Simulation summary

| Formula | Case | Functional | Remark | Result |
|---|---|---|---|---|
| clean bixbyite In2O3(111) surface | Cl atom (bonded to 2 In of the surface) of reacted BCl3 (split into BCl2 (on O) and Cl (on In)), at a coverage of 0.56/nm² | PBEsol ΔSCF on r²SCAN+rVV10 geometries | its lab check passed, but had no case like this; other products may be lower | Cl 2p3/2 core ionization energy (relative to the vacuum level of the surface with no adsorbate, calibrated using one experimental peak) 203.52 eV |
| bare wurtzite ZnO(10-10) | Cl atom (in Cl3Si; bonded to Si, and to Zn of the surface) of the adsorbed product of the step SiCl3* → SiCl2* + Cl* (earlier: Si2Cl6 dissociates at its bond to SiCl3; SiCl3 = trichlorosilyl), coverage 0.75 per nm² | r²SCAN ΔSCF on r²SCAN+rVV10 geometries | its lab check passed, but had no case like this; the product may have lower forms | Cl 2p3/2 core ionization energy (relative to the vacuum level of the surface with no adsorbate, calibrated using one experimental peak) 204.64 eV |
| AlN(0001), with OH on three in four of the top Al atoms and H2O on the rest | Cl atom (bonded to Si; accepting 2 H bonds from O; one of 2 alike) of intact adsorbed SiCl4, coverage 1.00 per nm² | PBEsol ΔSCF on r²SCAN+rVV10 geometries | its lab check passed, but had no case like this; the slab has an unscreened polarization field; the surface is metastable, as it has a lower form; partly dissociated, with a bond stretched by over 18%; the slab's own field lowers the top's lines by roughly 0.55 eV against the substrate's; a bond of the surface opens | Cl 2p3/2 core ionization energy (relative to the vacuum level of the surface with no adsorbate, calibrated using one experimental peak) 203.38 eV |
| bare, unpassivated (001) surface of the C54 polymorph of TiSi2 | Cl atom (in C2H6ClSi; bonded to Si, and to Ti of the surface) of reacted SiMe2Cl2 (split into C2H6ClSi (on Si and Ti) and Cl (on Ti)), at a coverage of 0.64/nm² | PBEsol ΔSCF on r²SCAN+rVV10 geometries | its lab check passed, but had no case like this; the thin slab distorts; the surface is metastable, as it has a lower form; other products may be lower | BE(Cl 2p3/2) relative to the Fermi edge with single-line experimental calibration 200.01 eV |
| Rh(111) (clean surface) | Cl atom (in Cl2Si; bonded to Si) of reacted SiHCl3 (split into Cl2Si (on Rh), H (on Rh) and Cl (on Rh)), at a coverage of 1.01/nm² | PBEsol ΔSCF on r²SCAN+rVV10 geometries | its lab check passed, but had no case like this; other products may be lower | BE(Cl 2p3/2) relative to the Fermi edge with single-line experimental calibration 198.89 eV |
| Au(111) (clean surface) | Cl atom (bonded to 3 Au of the surface) of the adsorbed product of the step MoCl5 → MoCl4* + Cl*, at a coverage of 0.86/nm² | PBEsol ΔSCF on r²SCAN+rVV10 geometries | its lab check passed, but had no case like this; the real surface's full reconstruction is left out; the product may have lower forms | BE(Cl 2p3/2) relative to the Fermi edge with single-line experimental calibration 197.53 eV |
| silicon (100) surface in the 2×1 reconstruction with one fluorine atom bonded to each dimer atom | Cl atom (bonded to Al; Cl-Al 2.07 Å) of intact adsorbed AlCl3, at a coverage of 0.85/nm² | PBEsol ΔSCF on r²SCAN+rVV10 geometries | its lab check passed, but had no case like this; at best metastable, as a reacted form is lower | Cl 2p3/2 core ionization energy (relative to the vacuum level of the surface with no adsorbate, calibrated using one experimental peak) 205.15 eV |
| bare, unpassivated (100) TiN | Cl atom (bonded to Ti of the surface) of the adsorbed product of the step TiCl4 → TiCl3* + Cl*, at a coverage of 0.86/nm² | RPBE ΔSCF on r²SCAN+rVV10 geometries | its lab check passed, but had no case like this; not fully relaxed in its magnetic state; the product may have lower forms | BE(Cl 2p3/2) relative to the Fermi edge with single-line experimental calibration 198.02 eV |
| clean monoclinic HfO2(-111) slab | Cl atom (bonded to Al) of intact adsorbed AlCl3, at a coverage of 0.76/nm² | PBEsol ΔSCF on r²SCAN+rVV10 geometries | its lab check passed, but had no case like this | Cl 2p3/2 core ionization energy (relative to the vacuum level of the surface with no adsorbate, calibrated using one experimental peak) 204.21 eV |
| (111) surface of iridium with 25% of its fcc hollows occupied by oxygen in a 2×2 superstructure | Cl atom (bonded to W, and to Ir of the surface; Cl-W 2.58 Å, Cl-surface Ir 2.40 Å) of intact adsorbed WOCl4, at a coverage of 0.98/nm² | PBEsol ΔSCF on r²SCAN+rVV10 geometries | its lab check passed, but had no case like this; partly dissociated, with a bond stretched by over 18%; at best metastable, as a reacted form is lower; a bond of the surface opens | BE(Cl 2p3/2) relative to the Fermi edge with single-line experimental calibration 198.12 eV |
| OH-terminated α-cristobalite SiO2(101) bearing 4.9 single Si–OH groups per square nanometer | Cl atom (in ClGa; bonded to Ga; accepting an H bond from O) of the adsorbed product of the step O-GaCl2* + H → O-GaCl* + HCl (earlier: GaCl3 monomer binds at O-H and loses Cl as HCl), at a coverage of 0.61/nm² | r²SCAN ΔSCF on r²SCAN+rVV10 geometries | its lab check passed, but had no case like this; the product may have lower forms | Cl 2p3/2 core ionization energy (relative to the vacuum level of the surface with no adsorbate, calibrated using one experimental peak) 204.75 eV |
| ZrO2(-111) (monoclinic, hydroxylated, bridging OH at 4.5 nm⁻²) | Cl atom (bonded to Si) of intact adsorbed SiH2Cl2, at a coverage of 0.75/nm² | HSE06 ΔSCF on r²SCAN+rVV10 geometries | its lab check passed, but had no case like this; at best metastable, as a reacted form is lower; a bond of the surface opens | Cl 2p3/2 core ionization energy (relative to the vacuum level of the surface with no adsorbate, calibrated using one experimental peak) 202.91 eV |
| chlorinated rutile TiO2(110), with 2.6 terminal Cl and 2.6 bridging Cl per nm² | surface Cl atom (bonded to Cl and Ti; 0.2 Å above the adsorbate-free surface's top heavy atom) beside reacted F2 (split into 2 × F (on Ti)), coverage 0.87 per nm² | PBEsol ΔSCF on r²SCAN+rVV10 geometries | its lab check passed, but had no case like this; other products may be lower; less sure, as electrons probably drifted into a level that the hole pulls down | Cl 2p3/2 core ionization energy (relative to the vacuum level of the surface with no adsorbate, calibrated using one experimental peak) 205.45 eV |
| β-Si3N4(0001) with 6.0 Si-H and 6.0 NH per nm² | Cl atom (bonded to Hf; one of 4 alike) of intact adsorbed HfCl4, at a coverage of 0.67/nm² | r²SCAN ΔSCF on r²SCAN+rVV10 geometries | its lab check passed, but had no case like this | Cl 2p3/2 core ionization energy (relative to the vacuum level of the surface with no adsorbate, calibrated using one experimental peak) 204.38 eV |
| Cu(110) (clean surface) | Cl atom (in ClMoO2; bonded to Mo, and to Cu of the surface) of the adsorbed product of the step MoO2Cl2 → MoO2Cl* + Cl*, at a coverage of 0.93/nm² | RPBE ΔSCF on r²SCAN+rVV10 geometries | its lab check passed, but had no case like this; not fully relaxed in its magnetic state; the product may have lower forms | BE(Cl 2p3/2) relative to the Fermi edge with single-line experimental calibration 199.01 eV |
| Pt(111) (clean surface) | Cl atom (in Cl3W; bonded to W; one of 3 alike) of the adsorbed product of the step WCl4* → WCl3* + Cl* (earlier: WCl5 dissociates at its bond to Cl), at a coverage of 0.94/nm² | r²SCAN ΔSCF on r²SCAN+rVV10 geometries | its lab check passed, but had no case like this; the program warned about the relaxation's electronic state; the product may have lower forms | BE(Cl 2p3/2) relative to the Fermi edge with single-line experimental calibration 198.23 eV |
| clean CoSi2(111) surface with Si–Co–Si trilayer termination | Cl atom (bonded to Sn; one of 2 alike) of intact adsorbed SnCl4, at a coverage of 0.91/nm² | PBEsol ΔSCF on r²SCAN+rVV10 geometries | its lab check passed, but had no case like this; partly dissociated, with a bond stretched by over 18%; at best metastable, as a reacted form is lower | BE(Cl 2p3/2) relative to the Fermi edge with single-line experimental calibration 198.04 eV |